LDA run on Co1 Mn1 Ni6 [P4/mmm, no. 123] (remark: doubtful: it includes the strain energy of another functional's geometry) finished: ΔH_f = 0.01 eV/atom
PBEsol run on Pb3 Si1 [P-4m2, no. 115] finished: ΔH_f = 0.42 eV/atom
PET-OMat-S+D3(BJ) (machine-learned potential) run on Al1 Ga1 In1 N3 [Cm, no. 8] finished: ΔH_f = -0.71 eV/atom
SCAN run on anatase HfO2 finished: ΔH_f = -3.89 eV/atom; vs expt.: HfO2 (monoclinic, P21/c): formation enthalpy -1144.7 kJ/mol, or -3.9547 eV/atom (298 K)
SevenNet-0 (machine-learned potential) run on In1 Na1 O1 [P4/mmm, no. 123] finished: ΔH_f = -0.97 eV/atom
revPBE run on W2Ti2Si3Ge [Pmm2] finished: ΔH_f = -0.22 eV/atom
PET-OMAD-S (machine-learned potential) run on Y3Sc2InN6 [P3m1] finished: ΔH_f = -1.57 eV/atom
PBE run on Hf3SnO8 [I-42m] finished: ΔH_f = -3.02 eV/atom
PET-OMat-S (machine-learned potential) run on Bi2SSe2, sheet finished: ΔH_f = -0.39 eV/atom
MACE-MPA-0 (machine-learned potential) run on B2 Nb1 W1 [Amm2, no. 38] finished: ΔH_f = -0.61 eV/atom
PBE run on C2 Ta1 Ti1 [R3m, no. 160] finished: ΔH_f = -0.20 eV/atom
r2SCAN+D3(BJ) run on Al1 In1 O6 Zn3 [R3m, no. 160] finished: ΔH_f = -2.07 eV/atom
PBEsol run on As1 Cu2 P1 Pb1 [P4mm, no. 99] finished: ΔH_f = 0.08 eV/atom
optB86b-vdW run on Nb1 O4 Zr1 [P-4m2, no. 115] finished: ΔH_f = -3.12 eV/atom
PBE run on Fe3 Ga1 Mn3 Si1 [R3m, no. 160] (remark: doubtful) finished: ΔH_f = -0.19 eV/atom
r2SCAN run on Ge1 Hf1 O4 [Cmmm, no. 65] finished: ΔH_f = -2.71 eV/atom
PBE run on CoSi [P63/mmc] finished: ΔH_f = 0.11 eV/atom; vs expt.: CoSi (P213): formation enthalpy -100 kJ/mol (298 K)
PBEsol run on Ba4 Sb1 Sc1 Se10 Y2 [Cm, no. 8] finished: ΔH_f = -1.71 eV/atom
AM05 run on C1 Si1 Sn1 Zr1 [P3m1, no. 156] (remark: doubtful: it includes the strain energy of another functional's geometry) finished: ΔH_f = 0.47 eV/atom
PBE run on Al2 Cu2 Se3 Te1 [C2, no. 5] finished: ΔH_f = -0.55 eV/atom
r2SCAN run on Ge1 S1 [P63mc, no. 186] finished: ΔH_f = -0.03 eV/atom; vs expt.: Ge1 S1 (Pnma): formation enthalpy -69 kJ/mol (298 K)
PBE run on Al2 As1 Ga2 Sb3 [Pm, no. 6] finished: ΔH_f = -0.21 eV/atom
PBE run on Ge1 Mg3 O4 [Cmmm, no. 65] finished: ΔH_f = -2.13 eV/atom
PBEsol run on Ag3 I2 Na3 O2 [P-4m2, no. 115] finished: ΔH_f = -0.77 eV/atom
LAK run on In1 N3 Sc2 [C2/m, no. 12], C2/m order with 50% unlike pairs (remark: doubtful: it includes the strain energy of another functional's geometry) finished: ΔH_f = -1.35 eV/atom
MACE-MPA-0 (machine-learned potential) run on V4Co7Ge6 [Im-3m] finished: ΔH_f = -0.21 eV/atom
MACE-MPA-0 (machine-learned potential) run on Li2PdIn [F-43m] finished: ΔH_f = -0.49 eV/atom
PBEsol run on HfTiSi2O8 [Immm] finished: ΔH_f = -2.97 eV/atom
PBE+D3(BJ) run on Br3 Cl3 Cs2 Cu2 [Fmm2, no. 42] finished: ΔH_f = -1.21 eV/atom
PBE run on SnZnO2 [P-6m2] finished: ΔH_f = -0.88 eV/atom
rev-vdW-DF2 run on W3MoSe2Te6 [Pm] finished: ΔH_f = -0.23 eV/atom
PBEsol run on Ba2 Hf1 O6 Zr1 [P4/mmm, no. 123] finished: ΔH_f = -3.47 eV/atom